P63mc phase of InN incorporating 2.0×10²¹ Sn atoms per cm³ in place of 6.25% of its In atoms, periodic array of neutral dopants, at the undoped r2SCAN lattice, no spin-orbit coupling; r2SCAN meta-GGA (remark: not checked against measurements); shift of the valence band edge on doping (aligned at the host's cores): -0.058 eV; spectral weight kept by the valence band edge: 90 %; share of the valence band edge on Sn: 0.3 %
pristine Co(0001), ordered monolayer of the amine C10H6F17N (R-NH2 → RNH2*, R = 1H,1H,2H,2H-perfluorodecyl), 2.72 molecules per nm², 1 per cell; rev-vdW-DF2 (remark: not checked against measurements); reaction energy per molecule (from the uncoated surface and the gas, negative if favourable): -1.63 eV; reaction energy per area (from the uncoated surface and the gas, negative if favourable): -4.4 eV/nm²; work function of the uncoated surface: 5.23 eV
pristine Al(111), ordered monolayer of the phosphonic acid C12H27O3P (R-PO(OH)2 → RPO3H* + ½ H2, R = dodecyl), 3.63 molecules per nm², 1 per cell; r²SCAN+rVV10 on rev-vdW-DF2 geometries (remark: this kind of calculation missed its lab check; such changes were mostly too negative; a thicker slab binds a little more weakly); change in work function on coating: -1.80 eV
O monovacancy near the interface of ZnO(11-20) capped with amorphous Al₂O₃, 1.7 Å into the amorphous Al2O3 from interface 1, at a site bonded to 3 Al; TASK (remark: one site in one model; shallow levels aren't counted; a nearby site is lower; a lower state of another sort isn't counted; a lower structure may be missing); stable charge across the gap of ZnO: 2 e
H abstraction from CH₃OH* to give CH₃O* and H* on Ru(10-15) bearing 1.8 PhEt per nm², 1.69 nm² cell, PhEt: ethylbenzene; harmonic transition-state theory on optB88-vdW//rev-vdW-DF2 (remark: the same calculation in rev-vdW-DF2 missed its lab check on clean surfaces' barriers; any barrier to entering the layer is left out); log10 of the reaction probability per collision from the gas (300 °C, if the layer doesn't block it): -0.2
HfO₂ [Pca2₁, No. 29], W-on-Hf substitution (WHf), charge -2, spin 1, about C1 symmetry, nucleus: Hf with 7 O at 2.08 to 2.27 Å, 3.78 Å from the atom with the most spin; PBEsol on HSE06 geometries (remark: this charge is never the stable one; the electron may be partly the host's own); net spin on the atom (in its Voronoi cell): 0.008 electrons
Rh(MeCp)(chd) adsorbed on Rh(211) precovered with 7.9 O per nm², 1.78 nm² cell, chd: 1,3-cyclohexadiene; optB88-vdW//rev-vdW-DF2 (remark: the same calculation in rev-vdW-DF2 missed its lab check on clean surfaces; the layer rearranges into a higher form than its reference, and a lower one may exist; an adsorbate's ring lies on the surface, and has nearly left its metal); adsorption energy (negative if bound): -1.22 eV
clean (0001) face of α-phase Al₂O₃, band of the symmetric Si-C stretch of CH3 bonded to Si (mixed with the Al-O stretch of O bonded to three Al and Si; one mode per cell) at the reacting site after the step SiMe3Cl → SiMe3* + Cl*, 1.4 nm² cell; r²SCAN+rVV10 (remark: such values missed their lab check in r2SCAN+rVV10; other bonds also changed, which the equation doesn't show; the product may have lower forms; less sure, as it couples to atoms that were held); harmonic wavenumber: 639 cm-1
α-cristobalite SiO2(101) with 4.9 single silanols per nm², band of the bend of OH bonded to Hf and Si (one mode per cell) at the reacting site after the step O-HfCl(OH)2* + H2O → O-Hf(OH)3* + HCl (earlier: HfCl4 binds at O-H and loses Cl as HCl, then H2O replaces the grafted group's Cl with OH, releasing HCl (twice)), 1.6 nm² cell; DFT (PBEsol) (remark: such values missed their lab check in r2SCAN+rVV10; the product may have lower forms); harmonic wavenumber: 954 cm-1
transition state for F penetration into the Cu(100) surface, the most weakly bound atom of an adsorbed layer of 10.2 F atoms/nm² (6 per cell), with the others left on the surface, between its most stable site on the surface and that 2.15 to 4.3 Å deep; rev-vdW-DF2 (remark: the saddle leads to a state with another adatom moved); largest displacement of a host atom (in the cell, from all its F atoms together): 1.22 Å; strain energy of the host lattice (in the cell, from all its F atoms together): 2.15 eV
wurtzite AlN [P6₃mc, No. 186], Ag-on-Al substitution (AgAl), charge -1, spin 1/2, about C3v symmetry, nucleus: Al with 4 N at 1.89 to 1.91 Å, 7.09 Å from the atom with the most spin; r²SCAN on HSE06 geometries (remark: the isotropic part lacks core polarization); isotropic ²⁷Al hyperfine coupling a: 8.53 MHz; axial ²⁷Al hyperfine coupling b (A∥ = a + 2b): 1.15 MHz
pristine InP(110) surface, reaction Ti(NMe2)4 → Ti(NMe2)3* + NMe2* (dissociative adsorption), 1.47 nm² cell; HSE06-D3(BJ)//r²SCAN+rVV10 (remark: r2SCAN+rVV10 missed its lab check on barriers; a higher saddle may lie on the way; the saddle covers only a later part of the step; the saddle covers only part of the step; the saddle may be that of another motion); reverse barrier: 0.11 eV
one Sn atom on suspended single-layer 1H-WSe₂ with two adjacent Se2 double vacancies, each an empty column; r²SCAN+rVV10 (remark: not checked against measurements; leaving the opening costs more); barrier to pass through the sheet from where it lands: 1.44 eV; barrier to pass through the sheet from its deepest site: 1.61 eV
dimerized Si(100)-(2×1) with one terminal Si-H bond per dimer atom, etch step (*Si)2(*SiH)Si• + CCl4(g) → (*Si)2(*SiH)SiCl + CCl3(g) (the dangling bond taking Cl from CCl4), 1.18 nm² cell; rev-vdW-DF2//r²SCAN+rVV10 (remark: not checked against measurements); adsorption energy before reaction (negative if bound): -0.39 eV; reaction energy (from the separated reactants to the separated products): -1.26 eV; reaction energy (from the separated reactants to the adsorbed products, before desorption): -1.48 eV; desorption energy of the gaseous product: 0.22 eV
ZnO [P63mc], wurtzite structure, under a constant hydrostatic pressure of 8 GPa, in tension along [2-1-10], other stresses relaxed, stress and strain counted from the hydrostatic state; r2SCAN meta-GGA; transverse strain (along [0001], at 13.1% tensile strain): -5.1 %; transverse strain (along [0001], at 13.8% tensile strain): -5.5 %; transverse strain (along [0001], at 15% tensile strain): -6.5 %; transverse strain (along [0001], at 17.5% tensile strain): -9.3 %
Ge(100)-(2×1), with one Cl on each dimer atom, after adsorbing 1.6 O per nm², 1.28 nm² cell; r²SCAN+rVV10 (remark: a rebuilt layer, which a real surface needn't reach; from a provisional projection); mean O-Ge ICOHP (added O bonded to 2 Ge): -7.30 eV; mean O-Ge bond order ICOBI (added O bonded to 2 Ge): 0.79
SiI(CH₃)₃ + HI → SiI₂(CH₃)₂ + CH₄ (gas-phase protonolysis); r²SCAN-D4//ωB97X-D3(BJ); reaction enthalpy at 298 K: -83.0 kJ/mol
the gas-phase dissociative ionization e⁻ + ZrCl3(hmds) → ZrCl3 + hmds⁺ (rearranged) + 2 e⁻, hmds: bis(trimethylsilyl)amido; ωB97M-V//ωB97X-D3(BJ) (remark: not checked against measurements); thermochemical threshold energy at 0 K: 10.20 eV
a shorted capacitor of wurtzite ZnO (0001) between V-ended VN(111) electrodes, 8 cation planes thick, rock-salt VN strained to fit the film, single domain; spin-polarized r²SCAN+rVV10 on geometries relaxed without spin (remark: the same calculation in r2SCAN+rVV10 missed its lab check; an electrode reconstructed; an interface reacted; carriers spilled into the film in r2SCAN+rVV10, so barriers and fields reflect a pinned band edge, not the interface; includes any change in the interface's bonding); change in the electron barrier on polarization switching (pointing away from the electrode minus toward it): -1.28 eV
bare, distorted (100) surface of cubic TaN, Si atom (in SiH2; bonded to 2 H, and to N of the surface) of reacted SiH3Cl (split into SiH2 (on N and Ta), H (on Ta) and Cl (on Ta)), coverage 0.65 per nm²; r²SCAN ΔSCF on r²SCAN+rVV10 geometries (remark: not checked against measurements; the thin slab distorts; the surface is metastable, as it has a lower form; the slab is probably too thin, so it may be 0.4 eV off; other products may be lower); core-level Si 2p3/2 binding-energy shift (relative to Si bonded to 3 H and Cl in gaseous SiH3Cl, after adding the adsorbate-free surface's work function): -4.23 eV; initial-state part of the Si 2p3/2 shift (relative to Si bonded to 3 H and Cl in gaseous SiH3Cl, after adding the adsorbate-free surface's work function): -1.19 eV; final-state (screening) part of the Si 2p3/2 shift (relative to Si bonded to 3 H and Cl in gaseous SiH3Cl, after adding the adsorbate-free surface's work function): -3.04 eV
SiH₂Cl₂* → SiHCl₂* + H* step on Co/Si-terminated CoSi(100) carrying 2.6 preadsorbed acetylacetonate (acac) ligands per nm², 1.56 nm² cell, acac: acetylacetonate; r²SCAN+rVV10//rev-vdW-DF2 (remark: the same calculation in rev-vdW-DF2 missed its lab check on clean surfaces' barriers; it may split as it lands; the slab's lower magnetic state isn't used); activation barrier from the adsorbed reactant: 0.00 eV
bilayer of H-WSeTe (Se-W-Te from the bottom) midway between AbA BcB and AbA CaC stacking, sites lettered from the bottom, anions in capitals; r²SCAN+rVV10 (remark: not checked against measurements); energy relative to AbA BcB stacking: 19.21 meV per unit cell; interlayer spacing between the facing atomic planes: 3.539 Å; electrostatic potential step (vacuum above minus below): 1394.8 mV
amorphous In-Zn-O with In:Zn = 5:1, In atom (bonded to 5 O and 1 H; to 6 O without the defect; 1.96 Å from the defect) at an O vacancy holding one H (charge -1; as H on metal; the missing O was bonded to 3 In; nearest metals In at 1.9 Å, In at 2.0 Å, In at 3.4 Å, In at 3.5 Å and Zn at 3.5 Å); LAK on r²SCAN geometries (remark: such values missed their lab check, which had only other elements; a learned potential made the glass; it may ionize in a larger cell; metals trap two of the electrons, and in HSE06 such forms are almost never as stable as charge +1); quadrupole coupling C_Q of ¹¹⁵In: -106 MHz
single Ir adatom on bare C54-TiSi2(001); rev-vdW-DF2 (remark: the same calculation in r2SCAN+rVV10 missed its lab check on barriers; the adatom is metastable, as it's lower once it enters or rearranges the surface; it may sink or react before it hops; the thin slab distorts; the surface is metastable, as it has a lower form); hopping diffusion barrier in the easiest direction: 0.506 eV
aqueous silicon oxynitride etch step in which water breaks the Si-O bond of the model cluster Si(NH₂)(OH)₂-OSiH₃ with the help of NH₃, 3 further explicit waters, etchant at 1 mol/L, associative path; ωB97M-V/SMD//B3LYP-D4 (remark: this method missed its lab check); electronic energy of the reactant complex relative to the separated reactants: -54.6 kJ/mol; electronic energy of the first transition state relative to the separated reactants (Si-O forms and H transfer): -17.9 kJ/mol; electronic energy of the intermediate relative to the separated reactants (adduct): -60.5 kJ/mol; electronic energy of the second transition state relative to the separated reactants (Si-O breaks): -17.3 kJ/mol; electronic energy of the product complex relative to the separated reactants: -41.7 kJ/mol
amorphous Ga-Zn-O with Ga:Zn = 5:1, O atom (bonded to 3 Ga; 2.72 Å from the defect) at an O vacancy holding two H (charge 0; as two H on metals; the missing O was bonded to 3 Ga; nearest metals Ga at 1.9 Å, Ga at 2.1 Å, Ga at 2.6 Å, Ga at 3.0 Å and Ga at 3.4 Å); r2SCAN meta-GGA (remark: not checked against measurements; a learned potential made the glass; with the core hole its sign may differ); initial-state O 1s binding-energy shift (relative to its element's mean in the defect-free film): -0.49 eV; initial-state O 1s binding-energy shift (relative to the same atom without the defect): -0.21 eV
gaseous Sn(OH)(iPr-amd)⁺, doublet, cation of: (N,N'-diisopropylacetamidinato)(hydroxo)tin; ωB97X-D3(BJ); zero-point energy: 7.019 eV
TaH₂F₃ + H₂ → TaH₃F₂ + HF (gas-phase protonolysis); ωB97M-V//ωB97X-D3(BJ); Eckart tunneling factor at the highest transition state (100 °C): 1; Eckart tunneling factor at the highest transition state (200 °C): 1; Eckart tunneling factor at the highest transition state (300 °C): 1; Eckart tunneling factor at the highest transition state (400 °C): 1
Si on the Cu site at the CSL interface between Al-terminated θ-CuAl₂(001) and Ta-terminated TaN(0001) in the WC structure, one solute atom per 1.08 nm², matched at 3:15 surface cells, rotated by 15°, TaN strained by 0.1% and -3.7%; r2SCAN meta-GGA (remark: not checked against measurements; an idealized interface, with no sites tried inside the TaN; the fracture surfaces are metastable; a lower, rearranged form isn't counted; may depend strongly on the coverage; the host has moments that may be an artifact; the conductor would break within itself first); free-surface segregation energy from a substitutional site in bulk CuAl2 (negative if bound) (solute on the CuAl2 fracture surface): -0.72 eV
4H-SiC [P6₃mc, No. 186], Ti-on-Si substitution neighboring a Mg-on-Si substitution (TiSi–MgSi), 4H polytype, charge 0, spin 1, on the quasi-cubic site of Si and the quasi-cubic site of Si, about C1 symmetry, nucleus: C with 3 Si at 1.83 to 1.85 Å and 1 Mg at 2.12 Å, 3.43 Å from the atom with the most spin; r²SCAN on HSE06 geometries (remark: the ground state is unsure; in a test radical the isotropic part was over 25% off the all-electron value); isotropic ¹³C hyperfine coupling a: 18.4 MHz; axial ¹³C hyperfine coupling b (A∥ = a + 2b): 11.4 MHz
Al₇BN₈ [Cm, No. 8], Sc-on-Al substitution (ScAl), an ordered alloy, on the 4b site with 4 N neighbours at a mean 1.90 Å; r2SCAN meta-GGA (remark: may be far off, from a poor partition); Bader charge of the Sc atom (defect charge +2): 1.86 e; Bader charge of the Sc atom (defect charge 0): 1.88 e; Bader charge of the Sc atom (defect charge -1): 1.70 e; Bader charge of the Sc atom (defect charge -2): 1.72 e
amorphous In-Zn-O with In:Zn = 2:1, O atom (bonded to 1 In and 3 Zn; to 2 In and 3 Zn without the defect; 3.33 Å from the defect) at an O vacancy holding two H (charge 0; as two H on metals; the missing O was bonded to 2 In and 2 Zn; nearest metals Zn at 2.1 Å, In at 2.3 Å, In at 2.5 Å, In at 3.0 Å and Zn at 3.3 Å); LAK on r²SCAN geometries (remark: such values missed their lab check; a learned potential made the glass; includes a lasting rearrangement of the glass); quadrupole coupling C_Q of ¹⁷O: 1.97 MHz